orthorhombic NbCu2CoAl2 in No. 51 (+1% [010] uniaxial strain) was studied in DFT (r2SCAN), where its density of electronic states g(E) within roughly 0.4 eV on either side of the Fermi level equals 0.543 states/eV per atom, its elastic strain energy equals 0.499 meV/atom and its axial stress under uniaxial loading (tensile positive) equals 0.791 GPa.

tetragonal Ni12In2AlGa in No. 139 (-2.4% equibiaxial strain in (001)) was studied in DFT-PBEsol, where its density of electronic states g(E) within roughly 0.4 eV on either side of the Fermi level equals 1.038 states/eV per atom, its spin polarisation in the vicinity of the Fermi level equals -24.05 %, its maximum local spin moment equals 0.296 Bohr magnetons, its elastic strain energy equals 9.364 meV/atom and its average in-plane stress (tensile positive) equals -5.363 GPa.

Within HSEsol, triclinic Co2NiIr2Al5 in No. 1 (P1 ordering) (remark: doubtful: a missing or small moment may come from starting with too little spin, or none) is found to have a density of electronic states g(E) within roughly 0.4 eV on either side of the Fermi level of 0.257 states/eV per atom.

trigonal Sn5SSe5Te4 in No. 156 was studied in HSE06+D3(BJ), where its density of electronic states g(E) within roughly 0.4 eV on either side of the Fermi level equals 0.149 states/eV per atom.

hexagonal Y3InN2 in No. 194 (at a pressure of 16 GPa) was studied in DFT-PBEsol, where its density of electronic states g(E) within roughly 0.4 eV on either side of the Fermi level equals 0.422 states/eV per atom.

rhombohedral Hf2Zr2TiSe10 in No. 160 was studied in DFT (r2SCAN), where its density of electronic states g(E) within roughly 0.4 eV on either side of the Fermi level equals 0.399 states/eV per atom.

monoclinic TiMo3Se5Te3 in No. 8 (+0.75% equibiaxial strain in (100)) was studied in DFT (LDA), where its density of electronic states g(E) within roughly 0.4 eV on either side of the Fermi level equals 0.406 states/eV per atom.

Within DFT-PBEsol, rhombohedral Sc3FeS6 in No. 148 (collinear AFM, moments changing sign from one (0001) plane to the next) is found to have a density of electronic states g(E) within roughly 0.4 eV on either side of the Fermi level of 0.400 states/eV per atom, a spin polarisation in the vicinity of the Fermi level of -4.37 %, a maximum local spin moment of 1.151 Bohr magnetons and a ΔE relative to the FM-initialized calculation of 22.89 meV per Fe atom.

tetragonal TaWNb2Si4P4 in No. 107 was studied in r²SCAN+SOC, where its density of electronic states g(E) within roughly 0.4 eV on either side of the Fermi level equals 0.216 states/eV per atom.

pyrochlore Bi2Ir2O7 (-1.5% equibiaxial strain in (111)) was studied in WC, where its density of electronic states g(E) within roughly 0.4 eV on either side of the Fermi level equals 0.330 states/eV per atom, its elastic strain energy equals 6.344 meV/atom and its average in-plane stress (tensile positive) equals -5.296 GPa.

Within hybrid DFT (HSE06), monoclinic Pd3Zn8 in No. 12 is found to have a density of electronic states g(E) within roughly 0.4 eV on either side of the Fermi level of 0.219 states/eV per atom.

tetragonal HfPtMn in No. 107 was studied in HISS, where its density of electronic states g(E) within roughly 0.4 eV on either side of the Fermi level equals 0.437 states/eV per atom and its maximum local spin moment equals 4.322 Bohr magnetons.

Within hybrid DFT (HSE06), hexagonal Ti2Co3Ge in No. 194 is found to have a density of electronic states g(E) within roughly 0.4 eV on either side of the Fermi level of 0.602 states/eV per atom.

Within DFT-PBEsol, orthorhombic HfTiCr4 in No. 51 is found to have a density of electronic states g(E) within roughly 0.4 eV on either side of the Fermi level of 0.699 states/eV per atom.

Within WC, trigonal La6TiNbBi10 in No. 162 is found to have a density of electronic states g(E) within roughly 0.4 eV on either side of the Fermi level of 0.588 states/eV per atom.

orthorhombic UWB4 in No. 65 was studied in BLYP, where its density of electronic states g(E) within roughly 0.4 eV on either side of the Fermi level equals 0.807 states/eV per atom and its spin polarisation in the vicinity of the Fermi level equals 18.00 %.

trigonal Zn6Se5Te in No. 164 was studied in DFT-PBEsol, where its density of electronic states g(E) within roughly 0.4 eV on either side of the Fermi level equals 0.209 states/eV per atom.

Within DFT (r2SCAN), tetragonal Fe6CoPd2Ni3 in No. 99 is found to have a density of electronic states g(E) within roughly 0.4 eV on either side of the Fermi level of 0.674 states/eV per atom, a spin polarisation in the vicinity of the Fermi level of -58.89 % and a maximum local spin moment of 3.082 Bohr magnetons.

orthorhombic LaYMnRh2 in No. 47 was studied in DFT-PBEsol, where its density of electronic states g(E) within roughly 0.4 eV on either side of the Fermi level equals 0.850 states/eV per atom, its spin polarisation in the vicinity of the Fermi level equals -25.67 % and its maximum local spin moment equals 3.430 Bohr magnetons.

Within DFT (r2SCAN), orthorhombic IrIn2 in No. 70 (-0.75% [100] uniaxial strain) is found to have a density of electronic states g(E) within roughly 0.4 eV on either side of the Fermi level of 0.495 states/eV per atom, an elastic strain energy of 0.503 meV/atom and an axial stress under uniaxial loading (tensile positive) of -0.960 GPa.

Within optB88-vdW, orthorhombic K2VCl3F in No. 71 (without spin polarization) is found to have a density of electronic states g(E) within roughly 0.4 eV on either side of the Fermi level of 0.835 states/eV per atom and a relative energy vs. FM start of 1308 meV per V atom.

Mg2AgAu3Cu10 in Cm was studied in DFT-PBEsol, where its density of electronic states g(E) within roughly 0.4 eV on either side of the Fermi level equals 0.331 states/eV per atom.

HfZrSe2Te2 in P-3m1 (+1% biaxial strain in the (0001) plane) was studied in vdW-DF-cx, where its density of electronic states g(E) within roughly 0.4 eV on either side of the Fermi level equals 0.226 states/eV per atom.

cubic MnPdNi4 in No. 216 (parallel spin configuration) was studied in HISS (remark: doubtful: the cells may be in different spin or electronic states, so their differences needn't come from the stated change), where its density of electronic states g(E) within roughly 0.4 eV on either side of the Fermi level equals 0.381 states/eV per atom and its maximum local spin moment equals 4.362 Bohr magnetons.

orthorhombic Ba3SrV2O8 in No. 38 was studied in DFT-PBEsol, where its density of electronic states g(E) within roughly 0.4 eV on either side of the Fermi level equals 0.336 states/eV per atom, its spin polarisation in the vicinity of the Fermi level equals 69.62 % and its maximum local spin moment equals 0.734 Bohr magnetons.

Within DFT (r2SCAN), rhombohedral Ag9Al5Si in No. 146 is found to have a density of electronic states g(E) within roughly 0.4 eV on either side of the Fermi level of 0.215 states/eV per atom.

hexagonal Ta2VRu3 in No. 194 was studied in DFT (r2SCAN), where its density of electronic states g(E) within roughly 0.4 eV on either side of the Fermi level equals 1.004 states/eV per atom.

RhNiTi2Al4 in Imm2 was studied in DFT (r2SCAN), where its density of electronic states g(E) within roughly 0.4 eV on either side of the Fermi level equals 0.629 states/eV per atom.

Within DFT (r2SCAN), orthorhombic Pt6GeSi2 in No. 63 is found to have a density of electronic states g(E) within roughly 0.4 eV on either side of the Fermi level of 0.257 states/eV per atom and a total energy with respect to the Fmmm-ordered phase of -4.810 meV/atom.

Within mTASK, orthorhombic La4Cu4As3P in No. 44 (at a pressure of 3 GPa) is found to have a density of electronic states g(E) within roughly 0.4 eV on either side of the Fermi level of 0.515 states/eV per atom.

Within HSE12s, tetragonal ZrV2WN2 in No. 119 is found to have a density of electronic states g(E) within roughly 0.4 eV on either side of the Fermi level of 0.371 states/eV per atom.

Within DFT-PBEsol, Nb4WB6 in Cmmm is found to have a density of electronic states g(E) within roughly 0.4 eV on either side of the Fermi level of 0.319 states/eV per atom.